Simulation summary

Task: estimate the r²SCAN+rVV10 result for a K2O(111) (Fm-3m)/BaTiO3(110) (P4mm) junction, lattice match 2.
Answer: W_sep 0.358 J/m2, shortest interatomic distance across the interface 2.65 Å and interfacial dipole energy -1.48 eV

Q: What does r²SCAN+rVV10 give for a TaIrTe4(001) (Pmn21)/TaP(101) (I41md) junction?
A: The W_sep is 0.686 J/m2, the shortest interatomic distance across the interface is 2.71 Å and the work function difference (film minus the substrate) is -0.109 eV.

Task: estimate the r²SCAN+rVV10 result for I41/a ZrGeO4(001) on Aea2 Si2CN4(100).
Answer: W_sep 1.60 J/m2, shortest interatomic distance across the interface 1.65 Å and interfacial dipole energy -0.582 eV

Q: What does r²SCAN+rVV10 give for a PtCoO2(0001) (R-3m)/YPd3(111) (Pm-3m) junction?
A: The W_sep is 4.89 J/m2, the shortest interatomic distance across the interface is 2.77 Å and the work function difference (film minus the substrate) is 0.877 eV.

Task: estimate the r²SCAN+rVV10 result for a ZrO2(111) (Fm-3m)/GdVO4(100) (I41/amd) junction.
Answer: W_sep 1.33 J/m2, shortest interatomic distance across the interface 2.13 Å and interfacial dipole energy -0.470 eV

Q: What does r²SCAN+rVV10 give for an AgScO2(01-12) (R-3m)/SnTe(100) (Fm-3m) junction?
A: The W_sep is 0.631 J/m2, the shortest interatomic distance across the interface is 2.35 Å and the interfacial dipole energy is -0.483 eV.

Q: What does r²SCAN+rVV10 give for a GeS(100) (Pnma)/Ag2BaS2(0001) (P-3m1) junction?
A: The W_sep is 0.604 J/m2, the shortest interatomic distance across the interface is 2.66 Å and the interfacial dipole energy is -0.378 eV.

Q: What does r²SCAN+rVV10 give for a SiS2(100) (Ibam)/ZnF2(101) (P42/mnm) junction?
A: The W_sep is 0.218 J/m2, the shortest interatomic distance across the interface is 2.77 Å and the interfacial dipole energy is -0.912 eV.